Calculated properties

amorphous In-Ga-Zn-O (In:Ga:Zn = 1:4:1), O atom (neighbours Ga at 1.85 Å (which has 5 O), Ga at 2.03 Å (4 O), Zn at 2.04 Å (5 O), In at 2.15 Å (6 O); 2.8 Å from the defect) at an O vacancy (charge +1; the missing O was bonded to 2 Ga; nearest metals Ga at 1.9 Å, Ga at 2.4 Å, Zn at 2.7 Å, Ga at 2.9 Å and Zn at 3.0 Å) | HSE06 on r2SCAN geometries (remark: not checked against measurements; a learned potential made the glass; this form is never the stable one in HSE06) | isotropic ¹⁷O hyperfine coupling: -78.2 MHz | principal ¹⁷O hyperfine value (smallest in size): -69.1 MHz | principal ¹⁷O hyperfine value (middle in size): -69.1 MHz | principal ¹⁷O hyperfine value (largest in size): -96.5 MHz
the aqueous equilibrium [Ru(C2H8N2)(H2O)4]³⁺ ⇌ [Ru(C2H8N2)(OH)(H2O)3]²⁺ + H⁺, ligand, in any protonation state: ethylenediamine | LC-ωPBE-D3(BJ)/SMD//B3LYP-D4 with no outer waters and a literature proton hydration energy (remark: the same calculation in ωB97M-V/SMD missed its lab check; the method's mean absolute error on like measurements is 4.1 log units) | pKa at 25 °C: -1.6
Al1 Ni1 [Pm-3m], Hf on Ni's site at the antiphase boundary on (112), R = 1/2[11-1] | RPBE on r2SCAN geometries (remark: not checked against measurements; the reference site may not be converged; may be too low, as whole planes slid) | segregation energy (on the site nearest the fault plane, negative if bound): -1.407 eV
reaction SO3(g) → SO2(g) + O(g) | PBE0-D3(BJ)//ωB97X-D3(BJ) (remark: not checked against measurements) | bond dissociation energy at 0 K: 3.56 eV
4H-SiC [P63mc], vacancy on Si's site, 4H phase, silicon k position, q = +2, orientation-averaged, no scattering by free electrons or holes | PBEsol (partly with r2SCAN force constants) + T-matrix and Boltzmann transport (remark: the same calculation in r2SCAN missed its lab check on dopants that give free carriers; the defect's scattering is probably a little low; the change in the bonds probably reaches beyond the atoms calculated; rough, as its electronic state depends on the k-points; a lower structure may have been missed; this charge state may not be the stable one; sensitive to a small gap between the defect's levels) | threshold defect concentration (lowering the lattice thermal conductivity at 300 K by 10%): 2.3e+18 cm⁻³ | threshold defect concentration (lowering the lattice thermal conductivity at 300 K by 50%): 3e+19 cm⁻³
a-InGaZnO4, O atom (bonded to 2 Ga and 1 Zn; 1.86 Å from the defect) at interstitial H (charge +1; as a hydroxyl; nearest metals Ga at 2.4 Å, In at 2.6 Å, Ga at 2.8 Å, Ga at 2.9 Å and Zn at 3.0 Å) | LAK on r2SCAN geometries (remark: such values missed their lab check; a learned potential made the glass; includes a lasting rearrangement of the glass) | quadrupole coupling C_Q of ¹⁷O: 3.27 MHz
gas-phase reaction SnH3(NMe2) → SnH4 + MeN=CH2 | PBE0-D3(BJ) (remark: not checked against measurements) | activation enthalpy at 298 K (one step): 253.8 kJ/mol | activation entropy at 298 K and 1 bar (one step): -4 J/(mol K)
InGaZnO4 in the R3m structure with 11.1% Ti occupancy of the Ga positions (dopant density 1.4×10²¹ cm⁻³), ordered uncharged dopants in a crystal with separate gallium and zinc layers, r2SCAN-optimized lattice of the undoped material, spin-orbit effects ignored | HSE06 on r2SCAN geometries (remark: this method missed its lab check) | theoretical change in the band gap on doping (between the host-like band edges): 0.008 eV
a bilayer of H-WSTe (S-W-Te from the bottom) on MoSe2 in AbA BaB stacking, sites lettered from the bottom, anions in capitals, strained to a common lattice | DFT (LDA) (remark: not checked against measurements) | theoretical band gap: 0.55 eV
Ni diffusion in the Σ9 symmetric tilt grain boundary of fcc Ag with (221) boundary plane and [1-10] tilt axis | DFT-r2SCAN (remark: this method missed its lab check; may depend on the cell's width) | energy of the pair of substitutional Ni and a vacancy on Ag sites above the most stable state of Ni there: 0.48 eV
pristine tungsten (100) surface, one impact of a neutral 25 eV He atom, normal incidence, impact parameters 1.08 Å to top-layer W and 1.44 Å to W at depth 1.5 Å, slab at 0 K, depth measured from the topmost host atom, positive inward | r2SCAN molecular dynamics (remark: one trajectory, not a mean) | gain in potential energy (at 0.4 fs): 0.03 eV | gain in potential energy (at 2.2 fs): 0.10 eV | gain in potential energy (at 4.1 fs): 0.29 eV | gain in potential energy (at 6 fs): 1.13 eV | gain in potential energy (at 8 fs): 6.06 eV | gain in potential energy (at 10.2 fs): 6.40 eV
reaction Ni(CH3CH(CH3)NC(CH2)NCH(CH3)CH3)(iPr-amd)* → Ni(iPr-amd)* + CH3CH(CH3)NC(CH2)NCH(CH3)CH3* on Si-terminated NiSi2(111), iPr-amd: N,N'-diisopropylacetamidinate | optB88-vdW//rev-vdW-DF2 (remark: this method puts whole depositions too far uphill) | reaction energy (each species adsorbed separately): -1.15 eV